Simulation summary

At the r²SCAN on r²SCAN+rVV10 geometries level, a C atom (in C2H6N; bonded to 3 H and N; one of 2 alike) of the adsorbed product of the step ZrCp(NMe2)3 → Zr(C5H5)(NMe2)2* + NMe2* on ZnO(10-10) (wurtzite, clean surface) (coverage = 0.75/nm2) (remark: the product may have lower forms) shows a C Bader charge (ground state) of 0.32 e, a final-state Bader charge of C, including the core-hole charge of -0.78 e and a gain in QTAIM electron population of the adsorbate due to the core hole (exaggerates the charge transfer) of 0.21.
According to r²SCAN on r²SCAN+rVV10 geometries, a C atom (bonded to 3 H and N; C-N 1.45 Å) of intact adsorbed Mo(NMe2)4 on pristine molybdenum (110) substrate (coverage = 0.89/nm2) (remark: partly dissociated, with a bond stretched by over 18%) has a C Bader charge (ground state) of 0.35 e.
According to DFT-r2SCAN, the vacancy–fluorine complex (V_Si–F_i) in 4H-SiC (4H polytype, charge -3, on the Si site with 4 C at 1.88 to 1.89 Å, atom: C with 3 Si at 1.76 to 1.77 Å, 2.5 Å from the defect) has a net Bader charge on C in the ground state of -2.62 e and a defect-induced change in the Bader charge on carbon of 0.11 e.
According to r²SCAN on r²SCAN+rVV10 geometries, a C atom (in C6H14NSi; bonded to 2 H and C, and to Si of the surface; C-C 1.54 Å, C-surface Si 1.89 Å) of reacted SiH3(NiPr2) (split into C6H14NSi (on N and Si), H (on Si) and 2 × H (on N)) on clean β-Si3N4(0001) surface (coverage = 0.67/nm2) (remark: the surface is metastable, as it has a lower form; other products may be lower) has a C Bader charge (ground state) of -0.72 e, a final-state Bader charge of C, including the core-hole charge of -1.40 e and a gain in QTAIM electron population of the adsorbate due to the core hole (exaggerates the charge transfer) of 0.25.
According to r²SCAN on r²SCAN+rVV10 geometries, a C atom (bonded to 3 H and C; one of 6 alike) of intact adsorbed SiH2(NHtBu)2 on O(2×2)/Ru(0001) surface with hcp-site O at 1/4 ML coverage (coverage = 0.57/nm2) (remark: at best metastable, as a reacted form is lower) has a C Bader charge (ground state) of -0.03 e, a final-state Bader charge of C, including the core-hole charge of -1.12 e, a gain in QTAIM electron population of the adsorbate due to the core hole (exaggerates the charge transfer) of 0.27 and a CLS_max − CLS_min for C 1s over like atoms (initial state) of 0.14 eV.
At the r²SCAN on r²SCAN+rVV10 geometries level, a C atom (bonded to 3 H and N; C-N 1.45 Å) of intact adsorbed Ti(NMe2)4 on bare m-ZrO2(-111) surface (coverage = 0.75/nm2) shows a C Bader charge (ground state) of 0.39 e, a final-state Bader charge of C, including the core-hole charge of -0.78 e and a gain in QTAIM electron population of the adsorbate due to the core hole (exaggerates the charge transfer) of 0.17.
At the r²SCAN on r²SCAN+rVV10 geometries level, a C atom (in C12H33HfN4; bonded to 2 H, N and C; one of 4 alike) of reacted Hf(NEtMe)4 (turned into C12H33HfN4 (with H from the slab, on Ga and O)) on amorphous InGaZnO4 bearing 6.9 OH groups per square nanometer (coverage = 0.43/nm2) (remark: one small patch, and a learned potential made the glass; the surface is metastable, as it has a lower form; other products may be lower) shows a C Bader charge (ground state) of 0.40 e, a final-state Bader charge of C, including the core-hole charge of -0.76 e, a gain in QTAIM electron population of the adsorbate due to the core hole (exaggerates the charge transfer) of 0.14 and a CLS_max − CLS_min for C 1s over like atoms (initial state) of 0.45 eV.
According to r²SCAN on r²SCAN+rVV10 geometries, a C atom (bonded to 2 H and 2 C; one of 2 alike) of intact adsorbed Ru(EtCp)2 on pristine palladium (111) substrate (coverage = 0.95/nm2) (remark: partly dissociated, with a bond stretched by over 18%) has a C Bader charge (ground state) of 0.06 e, a final-state Bader charge of C, including the core-hole charge of -1.08 e, a gain in QTAIM electron population of the adsorbate due to the core hole (exaggerates the charge transfer) of 0.68 and a CLS_max − CLS_min for C 1s over like atoms (initial state) of 0.16 eV.
At the r²SCAN on r²SCAN+rVV10 geometries level, a C atom (bonded to 3 H and N; one of 4 alike) of intact adsorbed Hf(NEtMe)4 on bare TiN(100) (coverage 0.56 per nm²) shows a C Bader charge (ground state) of 0.26 e and a CLS_max − CLS_min for C 1s over like atoms (initial state) of 0.60 eV.
According to r²SCAN on r²SCAN+rVV10 geometries, a C atom (bonded to H and 2 C, and to Al of the surface; C-C 1.41 to 1.48 Å, C-surface Al 2.31 Å) of adsorbed Pt(MeCp)Me3 (with a ligand detached from its metal) on bare AlN(10-10) (coverage 1.08 per nm²) (remark: partly dissociated, with a bond stretched by over 18%) has a C Bader charge (ground state) of -0.44 e, a final-state Bader charge of C, including the core-hole charge of -1.36 e and a gain in QTAIM electron population of the adsorbate due to the core hole (exaggerates the charge transfer) of 0.21.
According to r²SCAN on r²SCAN+rVV10 geometries, a C atom (in C10H24N3W; bonded to 3 H and C; 2.3 Å above the adsorbate-free surface's top heavy atom; one of 3 alike) of the adsorbed product of the step O-H* + W(NtBu)2(NMe2)2 → O-W(NtBu)2(NMe2)* + HNMe2 on hydroxylated monoclinic HfO2(-111), with 2.3 terminal OH and 2.3 bridging OH per nm² (coverage 0.76 per nm²) (remark: the product may have lower forms) has a C Bader charge (ground state) of 0.05 e, a final-state Bader charge of C, including the core-hole charge of -1.11 e, a gain in QTAIM electron population of the adsorbate due to the core hole (exaggerates the charge transfer) of 0.15 and a CLS_max − CLS_min for C 1s over like atoms (initial state) of 0.10 eV.
At the DFT-r2SCAN level, the carbon–vacancy complex (C_P–V_P) in zinc-blende InP in F-43m (charge 0, atom: C with 4 In at 2.18 to 2.26 Å, part of the defect) shows a net Bader charge on C in the ground state of -1.14 e.
According to r²SCAN on r²SCAN+rVV10 geometries, a C atom (in C5H5Mg; bonded to H, 2 C and Mg; one of 5 alike) of the adsorbed product of the step O-H* + MgCp2 → O-Mg(C5H5)* + CpH on hydroxylated bixbyite In2O3(111) surface with 3.4 bridging OH groups per nm² (coverage = 0.56/nm2) (remark: the product may have lower forms) has a C Bader charge (ground state) of -0.19 e, a final-state Bader charge of C, including the core-hole charge of -1.29 e, a gain in QTAIM electron population of the adsorbate due to the core hole (exaggerates the charge transfer) of 0.08 and a CLS_max − CLS_min for C 1s over like atoms (initial state) of 0.19 eV.
According to r²SCAN on r²SCAN+rVV10 geometries, a surface C atom (bonded to 3 H, and to B of the adsorbate; 0.3 Å below the adsorbate-free surface's top heavy atom) beside reacted BCl3 (split into CH3BCl2 (with CH3 from the slab, with no bond to the surface) and Cl (on Si)) on a-SiO2 carrying 2.1 trimethylsilyloxy groups and 2.1 OH per square nanometre (coverage = 0.69/nm2) (remark: one small patch, and a learned potential made the glass; the surface is metastable, as it has a lower form; other products may be lower) has a C Bader charge (ground state) of -0.70 e and a final-state Bader charge of C, including the core-hole charge of -1.44 e.
According to r²SCAN on r²SCAN+rVV10 geometries, a C atom (in CO; bonded to O, and to 3 W of the surface) of reacted COS (split into CO (on W) and S (on W)) on bare W(110) (coverage 0.88 per nm²) (remark: other products may be lower) has a C Bader charge (ground state) of -0.03 e, a final-state Bader charge of C, including the core-hole charge of -0.60 e and a gain in QTAIM electron population of the adsorbate due to the core hole (exaggerates the charge transfer) of 1.09.
At the r²SCAN on r²SCAN+rVV10 geometries level, a C atom (in C4F3; bonded to F and C, and to O of the surface; C-F 1.33 Å, C-C 1.46 Å, C-surface O 1.21 Å) of reacted hexafluorobutadiene (split into 3 × F (on La) and C4F3 (on La and O)) on bare hexagonal La2O3(0001) (coverage 0.83 per nm²) (remark: other products may be lower) shows a C Bader charge (ground state) of 1.60 e.
At the r²SCAN on r²SCAN+rVV10 geometries level, a C atom (in C2H3O2; bonded to 3 H and C) of reacted acetic acid (split into C2H3O2 (on Ta) and H (on O)) on amorphous Ta2O5 bearing 4.7 OH groups per square nanometer (coverage = 0.79/nm2) (remark: one small patch, and a learned potential made the glass; the surface is metastable, as it has a lower form; other products may be lower) shows a C Bader charge (ground state) of -0.04 e, a final-state Bader charge of C, including the core-hole charge of -1.11 e and a gain in QTAIM electron population of the adsorbate due to the core hole (exaggerates the charge transfer) of 0.14.
According to r²SCAN on r²SCAN+rVV10 geometries, a C atom (bonded to 3 H and C; one of 2 alike) of intact adsorbed iPrOH on pristine copper (100) substrate (coverage = 0.99/nm2) (remark: the hole is probably overscreened in this small cell) has a final-state Bader charge of C, including the core-hole charge of -1.10 e and a gain in QTAIM electron population of the adsorbate due to the core hole (exaggerates the charge transfer) of 0.37.
At the r²SCAN on r²SCAN+rVV10 geometries level, a C atom (in CO; bonded to O, and to N and Ga of the surface) of reacted CO (turned into CH2NO (with NH2 from the slab, on Ga)) on (10-10) surface of GaN with one NH2 group bound to each outermost gallium atom and one hydrogen atom to each outermost nitrogen atom (coverage = 1.01/nm2) (remark: other products may be lower; less sure, as electrons probably drifted into a level that the hole pulls down) shows a final-state Bader charge of C, including the core-hole charge of 0.22 e and a gain in QTAIM electron population of the adsorbate due to the core hole (exaggerates the charge transfer) of 1.17.
At the DFT-r2SCAN level, the carbon–tellurium complex (C_As–Te_As) in zinc-blende AlAs in F-43m (charge 0, atom: C with 4 Al at 1.99 to 2.02 Å, part of the defect) shows a net Bader charge on C in the ground state of -2.79 e.
At the r²SCAN on r²SCAN+rVV10 geometries level, a C atom (bonded to 2 O and C) of intact adsorbed CF3COOH on clean (101)-oriented anatase-type TiO2 surface (coverage = 0.86/nm2) shows a C Bader charge (ground state) of 1.77 e.